Simulation summary

Task: estimate the DFT-r2SCAN result for TiNiPt₂ intermetallic (P4/mmm).
Answer: calculated bandgap energy 0.0 eV

Q: What does DFT-r2SCAN give for Nb3Mo4Cr (P4/mmm)?
A: The interband contribution to ε2 at 3 eV is 20 and the interband contribution to ε2 at 5 eV is 17.

Task: estimate the r2SCAN+rVV10 result for C₈H₁₆O₄ (I4).
Answer: energy separation between the two highest valence bands 0.07 eV

Q: What does DFT-r2SCAN give for magnesium ruthenium oxide (Mg₂RuO₄) (P4₁22)?
A: The stiffness coefficient c11 is 275 GPa, the stiffness coefficient c12 is 94.1 GPa, the stiffness coefficient c13 is 131 GPa, the stiffness coefficient c33 is 214 GPa, the stiffness coefficient c44 is 81.7 GPa and the stiffness coefficient c66 is 50.4 GPa.

Task: estimate the DFT-r2SCAN result for NbPd₂Pt₂ intermetallic (C2/m).
Answer: plasma frequency 3.71 eV, rms band velocity at the Fermi level 3.41 ×10⁵ m/s, interconnect figure of merit ρλ 13.8 ×10⁻¹⁶ Ω m², minimum plasma energy ħω_p 3.52 eV, maximum plasma frequency 4.02 eV and ρ0λ along the best axis 11.6 ×10⁻¹⁶ Ω m²

Q: What does r2SCAN+U give for potassium nickel plutonium oxide (K₂NiPuO₆) (I4/mmm)?
A: The effective density of states in the valence band at room temperature is 1.2e+20 cm⁻³, the spacing between the uppermost valence band and the next one of like spin is 0.30 eV and the separation of the valence-band edges of the two spin channels is 0.29 eV.

Q: What does DFT-r2SCAN give for Ca₂AgAu₃ intermetallic (Cm)?
A: The N(EF) including spin-orbit coupling is 0.31 per eV per atom.

Task: estimate the DFT-HSE06 result for (O2)Bi2F6 (Cmce).
Answer: calculated bandgap energy 3.9 eV

Task: estimate the r2SCAN+rVV10 result for mercury zinc bromide (Hg₂ZnBr₆) (C2/c).
Answer: average Bader charge of Hg 0.73 e, average Bader charge of Zn 1.03 e and average Bader charge of Br -0.41 e

Q: What does r2SCAN+U give for iron palladium platinum oxide (FePdPt₂O₆) (Cmmm)?
A: The occupation n_3d per Fe atom is 6.1, the barycentre of the filled part of the Fe 3d band referenced to the valence band edge Ev is -3.47 eV, the occupation n_4d per Pd atom is 8.5, the barycentre of the filled part of the Pd 4d band referenced to the valence band edge Ev is -2.63 eV, the occupation n_5d per Pt atom is 7.7 and the barycentre of the filled part of the Pt 5d band referenced to the valence band edge Ev is -4.32 eV.

Task: estimate the r2SCAN+rVV10 result for sodium cadmium indium bromide (NaCdInBr₆) (P312).
Answer: electron density-of-states effective mass 0.39 m₀, effective density of states in the conduction band at room temperature 6.2e+18 cm⁻³, energy difference between the first and second conduction bands 1.29 eV, hole effective mass 4.7 m₀, valence-band density-of-states effective mass 15 m₀ and effective density of states in the valence band at room temperature 1.4e+21 cm⁻³

Q: What does DFT-r2SCAN give for Y3PdGe2 (Pnma)?
A: The occupation n_4d per Y atom is 1.9, the centre of gravity of the occupied Y 4d states with respect to the Fermi energy is -2.18 eV, the occupation n_4d per Pd atom is 9.2, the centre of gravity of the occupied Pd 4d states with respect to the Fermi energy is -3.85 eV, the occupation n_4s per Ge atom is 1.4 and the centre of gravity of the occupied Ge 4s states with respect to the Fermi energy is -8.65 eV.

Task: estimate the r2SCAN+U result for Ba3Fe2TeO9 (P63mc).
Answer: magnitude of ms(Fe) with SOC 3.82 μ_B

Q: What does r2SCAN shifted to the HSE06 gap give for Rb₂USi₄O₁₂ (P1̄)?
A: The threshold energy for direct absorption of 1 per micrometer is 5.42 eV, the calculated absorption onset relative to the band gap is 0.58 eV, the threshold energy for direct absorption of 10 per micrometer is 5.57 eV, the α_direct at λ = 589 nm is 0.00 per μm and the theoretical maximum power conversion efficiency of a 0.5 μm thick solar cell from direct absorption is 0.0 %.

Task: estimate the DFT-r2SCAN result for BaMgPt2Ga (I-4m2).
Answer: average QTAIM atomic volume of Ba 24.7 Å³, average QTAIM atomic volume of Mg 6.2 Å³, average QTAIM atomic volume of Pt 30.4 Å³ and average QTAIM atomic volume of Ga 17.0 Å³

Q: What does r2SCAN+rVV10 give for In₄SbS₈ (Cm)?
A: The N(EF) including spin-orbit coupling is 0.04 per eV per atom.